We ran PBE on burnt lime(001) (slab thickness = 4.8 Å) and found that its ionization potential is 3.91 eV.